First-principles data

1. gaseous BHBr⁻, anion of: bromohydridoboron: ωB97M-V//ωB97X-D3(BJ) GS spin multiplicity 1
2. clean strained Si(001)-(2×1), ε$_{∥}$ = +1.5%, reaction In (second layer) + Si (top layer) → In (top layer) + Si (second layer) (direct exchange between the top two layers; the two bonded atoms swap places directly, with no adatom or vacancy to help), 2.44 nm² cell: r²SCAN+rVV10 (remark: not checked against measurements) activation energy E$_{a}$ 1.23 eV, reverse barrier 1.84 eV
3. a free-standing (111) film of 5 cation layers cut from cubic P-43m HfO2, with 2 × (O replaced by NH) on each face per 44 Å² cell: r²SCAN+rVV10 (remark: not checked against measurements; the film left that phase as it relaxed, and what it became depends on the search; sensitive to the arrangement of H) average bond length in cation layer 1 from the surface with the higher vacuum level 2.125 Å, average bond length in cation layer 2 from the surface with the higher vacuum level 2.123 Å, average bond length in cation layer 3 from the surface with the higher vacuum level 2.119 Å, average bond length in cation layer 4 from the surface with the higher vacuum level 2.118 Å, average bond length in cation layer 5 from the surface with the higher vacuum level 2.133 Å
4. NH$_{2}$/NH-terminated amorphous Si$_{3}$N$_{4}$ (4.3 NH$_{2}$/nm², 4.3 NH/nm²), Mo(CO)6 adsorbed on a full inhibitor layer of pivalic acid (bound by tBuCOOH + NH2* → C5H9O2* + NH3; 3.4 per nm²), less one molecule per cell,, 1.16 nm² cell: transition-state theory on r²SCAN+rVV10 (remark: not checked against measurements; one patch of a glass that a learned potential made; the slab has a lower form; with estimated vibrations) Arrhenius parameter E$_{a}$ of molecular desorption at 250 °C 0.47 eV, log10 of the prefactor of molecular desorption in s⁻¹ at 250 °C 16.4, log10 of the molecular desorption rate constant in s⁻¹ at 150 °C 10.8, log10 of the molecular desorption rate constant in s⁻¹ at 250 °C 11.9, log10 of the molecular desorption rate constant in s⁻¹ at 350 °C 12.6
5. iodine adatom layer on the NiAl(110) surface exposing both aluminum and nickel, 0.94 nm² cell: optB88-vdW//rev-vdW-DF2 (remark: not checked against measurements) adsorbate formation energy averaged over the layer, 7.5 nm⁻², with the chemical potential set by I2(g) -1.34 eV, adsorbate formation energy averaged over the layer, 8.5 nm⁻², with the chemical potential set by I2(g) -1.24 eV
6. the gas-phase ion-pair formation e⁻ + AlFBr2 → AlFBr⁺ + Br⁻ + e⁻: CCSD(T)//ωB97X-D3(BJ) (remark: not checked against measurements) thermochemical threshold E$_{th}$(0 K) 8.99 eV
7. 3C-CSi, B–B complex (BSi–BC), in its lowest form at each charge: HSE06 (remark: a charge isn't stable at this strain; not checked against measurements) E$_{f}$(ε) − E$_{f}$(0) for charge state q = +1 with E$_{F}$ at the VBM, biaxial strain ε = +2% in the (001) plane, most favorable orientation 79 meV
8. cubic diamond (C), N at an interstitial site ($\mathrm{N_{i}}$), neutral, 1 unpaired electron, 1e20 defects/cm³: PBEsol (partly with r²SCAN force constants) + T-matrix and Boltzmann transport (remark: the same calculation in r2SCAN missed its lab check; leaves out scattering by the defect's spin or reorientation; from a small supercell, whose images affect the defect strongly) mode-averaged phonon-defect scattering rate at ν = 4 THz 0.27 ns⁻¹, mode-averaged phonon-defect scattering rate at ν = 6 THz 1.7 ns⁻¹, mode-averaged phonon-defect scattering rate at ν = 8 THz 8.1 ns⁻¹, mode-averaged phonon-defect scattering rate at ν = 12 THz 87 ns⁻¹, mode-averaged phonon-defect scattering rate at ν = 16 THz 130 ns⁻¹, mode-averaged phonon-defect scattering rate at ν = 24 THz 86 ns⁻¹
9. the aqueous cleavage of the Zr-O bond of Zr(OH)3-OSi(OH)3 (a cluster model of a silicate of Zr) by HF with H3O⁺, 3 further explicit waters, etchant at 1 mol/L, its parts already together, a path on which the metal first binds the new group: PBE0-D3(BJ)/SMD//B3LYP-D4 (remark: this method missed its lab check; includes the metal's uptake of water; the metal may hold too few waters; forms with a further bridge, which can be much lower, were left out) free energy of the pre-reaction complex with respect to the isolated reactants at 25 °C -65.5 kJ/mol, G$_{rel}$ of the 1st TS (forming Zr–F bond, 25 °C, zero at separated reactants) -29.0 kJ/mol, free energy of intermediate 1 (bond not yet cleaved, new ligand other than water bound to the metal) at 25 °C with respect to the separated reactants -103.3 kJ/mol, ΔG(separated reactants → TS2) at 25 °C with 2 H transfers in TS2 -61.9 kJ/mol, free energy of intermediate 2, with the bond unbroken and a new non-aqua ligand on the metal centre, relative to the isolated reactants at 25 °C -68.9 kJ/mol, Gibbs free energy of TS3 (Zr-O bond cleavage) relative to the separated reactants at 25 °C -45.9 kJ/mol
10. parallel bilayer of PtS2 on H-MoTe2 with its upper layer shifted 5/6 of the cell's long diagonal from AbA AbC stacking, sites lettered from the bottom, anions in capitals, strained to a common lattice, AbA BcA is at 1/3: r²SCAN+rVV10 (remark: not checked against measurements) stacking energy referenced to AbA BcA 70.36 meV per unit cell, interlayer distance between facing atomic planes 3.675 Å, dipole potential step (upper vacuum relative to lower vacuum) -163.8 mV
11. β-Ga$_{2}$O$_{3}$ (C2/m), O–O complex ($\mathrm{O_{i}}$–$\mathrm{O_{i}}$), in its lowest form at each charge: DD-r²SCAN (remark: not checked against measurements) lowest principal elastic dipole moment at charge +2 and E$_{F}$ = E$_{v}$ (positive sign: defect expands the lattice) 13.1 eV, intermediate principal value of the elastic dipole tensor (positive = expansive) for charge state +2, Fermi level at the VBM 18.1 eV, maximum principal elastic dipole, charge +2, E$_{F}$ − E$_{VBM}$ = 0 (positive for expansion) 27.1 eV
12. a 4-atom Mn cluster on TiN(111), with a full layer of NH in the places of the next N, lowest form found, unreacted with the surface: r²SCAN+rVV10 (remark: this method missed its lab check; rests on an intact structure that is metastable against reacting with the surface; an idealized termination) energy released per atom when isolated adatoms aggregate into the cluster (positive if exothermic) 0.03 eV, single-atom removal energy, referenced to an isolated adatom on the surface -0.10 eV, E$_{bind}$ per atom, free-atom reference (positive = stable) 2.32 eV, splitting energy into 2-atom + 2-atom adsorbed clusters -0.20 eV
13. amorphous phase of In-Ga-Zn-O with 2:2:1 cation stoichiometry, O atom (bonded to 1 In and 2 Ga; 3.39 Å from the defect) at interstitial H (charge -1; as a hydroxyl; nearest metals Zn at 2.5 Å, Ga at 2.5 Å, In at 2.8 Å, Zn at 2.8 Å and In at 3.0 Å): r2SCAN (remark: such values missed their lab check; a learned potential made the glass; metals trap two of the electrons, and in HSE06 such forms are almost never as stable as charge +1) C_Q(¹⁷O) 6.44 MHz, asymmetry parameter η of the electric field gradient tensor 0.15
14. interstitial O in amorphous In-Ga-Zn oxide (In:Ga:Zn = 2:1:2), at a site where it rests at charge 0 as a peroxide ion, with O bonded to Ga at 2.12 Å, In at 2.23 Å, and O bonded to Ga at 1.94 Å, Zn at 1.97 Å, Fermi level at the conduction band minimum, against ½O2: r2SCAN (remark: a learned potential made the glass; not checked against measurements, and a related check on crystals missed; one site in one model) E^f (q = 0) 0.92 eV, E^f (q = -2) -0.20 eV
15. amorphous Si$_{2}$N$_{2}$O (1.7 NH$_{2}$/nm², 3.4 OH/nm², 3.4 NH/nm²), reaction O-H* + PH2(tBu) → O-PH(tBu)* + H2 (PH2(tBu) = (tert-butyl)phosphine), 1.18 nm² cell: ωB97M-V//r²SCAN+rVV10 (remark: not checked against measurements; its edge-sharing tetrahedra may be unusually reactive; one patch of a glass that a learned potential made; the slab has a lower form) ΔE, separated reactants → separated products -0.39 eV
16. OH-terminated amorphous SiO$_{2}$ (4.1 OH nm⁻²), reaction [C2H3O2]* + Ru(dmpd)2 → dmpd* + [C2H3O2]Ru(dmpd) (Ru(dmpd)2 = bis(2,4-dimethylpentadienyl)ruthenium) at a full inhibitor layer of acetic acid (bound by AcOH + OH* → C2H3O2* + H2O; 3.4 per nm²), less one molecule per cell,, 1.45 nm² cell: optB88-vdW//r²SCAN+rVV10 (remark: not checked against measurements; a higher saddle may lie on the way; a lower path may exist; from a constrained structure, not a true saddle; one patch of a glass that a learned potential made; the slab has a lower form) energy of the transition state with respect to the separated reactants 2.91 eV, surface reaction barrier starting from the adsorbed state 3.97 eV